First-principles data

DFT-r2SCAN run on MnAuAl (P63/mmc) finished: elastic constant (C11) = 229 GPa, elastic constant (C12) = 112 GPa, elastic constant (C13) = 61.4 GPa, elastic constant (C33) = 178 GPa, elastic constant (C44) = 45.2 GPa
DFT-r2SCAN run on Sr₂MgPd₄Zn₃ (P4̄m2) finished: elastic constant (C11) = 108 GPa, elastic constant (C12) = 47.5 GPa, elastic constant (C13) = 67.9 GPa, elastic constant (C33) = 106 GPa, elastic constant (C44) = 27.8 GPa, elastic constant (C66) = 26.2 GPa
DFT-r2SCAN run on Dy2Te4SO14 (P-1) finished: elastic constant (C11) = 167 GPa, elastic constant (C12) = 27.6 GPa, elastic constant (C13) = 21.9 GPa, elastic constant (C22) = 74.1 GPa, elastic constant (C23) = 43.2 GPa, elastic constant (C33) = 92.9 GPa
DFT-r2SCAN run on iron(III) selenide (C2/m) finished: elastic constant (C11) = 80.2 GPa, elastic constant (C12) = 23.8 GPa, elastic constant (C13) = 36.0 GPa, elastic constant (C22) = 92.3 GPa, elastic constant (C23) = 35.6 GPa, elastic constant (C33) = 93.8 GPa
DFT-r2SCAN run on Dion–Jacobson layered perovskite rubidium calcium tantalate finished: elastic constant (C11) = 317 GPa, elastic constant (C12) = 33.6 GPa, elastic constant (C13) = 45.3 GPa, elastic constant (C33) = 124 GPa, elastic constant (C44) = 5.7 GPa, elastic constant (C66) = 69.1 GPa
r2SCAN+rVV10 run on Ba₂LaGaSe₅ (P1̄) finished: elastic constant (C11) = 54.1 GPa, elastic constant (C12) = 24.6 GPa, elastic constant (C13) = 23.3 GPa, elastic constant (C22) = 72.9 GPa, elastic constant (C23) = 22.6 GPa, elastic constant (C33) = 60.8 GPa
DFT-r2SCAN run on ScTaN₂ (P6₃/mmc) finished: elastic constant (C11) = 586 GPa, elastic constant (C12) = 160 GPa, elastic constant (C13) = 139 GPa, elastic constant (C33) = 586 GPa, elastic constant (C44) = 203 GPa
DFT-r2SCAN run on Ag5Au4Sb (P-1) finished: elastic constant (C44) = 28.8 GPa, elastic constant (C55) = 25.5 GPa, elastic constant (C66) = 19.0 GPa, elastic constant (C14) = 7.3 GPa, elastic constant (C15) = 5.9 GPa, elastic constant (C16) = -4.5 GPa
r2SCAN+rVV10 run on Sr₅PdP (P2₁/m) finished: elastic constant (C44) = 13.8 GPa, elastic constant (C55) = 11.6 GPa, elastic constant (C66) = 8.0 GPa, elastic constant (C15) = 0.6 GPa, elastic constant (C25) = -1.3 GPa, elastic constant (C35) = -4.1 GPa
DFT-r2SCAN run on potassium nickel(IV) periodate (P312) finished: elastic constant (C11) = 191 GPa, elastic constant (C12) = 72.9 GPa, elastic constant (C13) = 22.6 GPa, elastic constant (C33) = 59.4 GPa, elastic constant (C44) = 17.2 GPa, elastic constant (C15) = -6.4 GPa
DFT-r2SCAN run on Nb₄GaC₂ (R3̄m) finished: elastic constant (C11) = 362 GPa, elastic constant (C12) = 120 GPa, elastic constant (C13) = 131 GPa, elastic constant (C33) = 316 GPa, elastic constant (C44) = 82.3 GPa, elastic constant (C14) = 32.2 GPa
DFT-r2SCAN run on CaNi₃AgB (P6/mmm) finished: elastic constant (C11) = 208 GPa, elastic constant (C12) = 87.2 GPa, elastic constant (C13) = 73.0 GPa, elastic constant (C33) = 253 GPa, elastic constant (C44) = 43.0 GPa